Simulation summary

ScCo4Sn2Ge4 [I-42m], (001) surface, 4.1 Å film; DFT-HSE06 (remark: doubtful: it includes the strain energy of another functional's geometry); surface formation energy: 1.6 J m⁻²
SrMg5Te5Se [Cm]; DFT-r2SCAN; cell volume per atom: 27 Å3/atom
Ta3Mo3C4 [P4mm], Vac_Mo⁰ (site 1 of 3), 40 atoms per supercell, pure elements as reference; DFT-HSE06 (remark: doubtful: it includes the strain energy of another functional's geometry); E_form: 2.8 eV
AgBi3O4Br2 [Amm2], Pb_Bi (site 2 of 3), 1 in every 9 substituted; PBEsol+D3(BJ) (remark: doubtful); computed largest energy gap near the Fermi level: 0.599 eV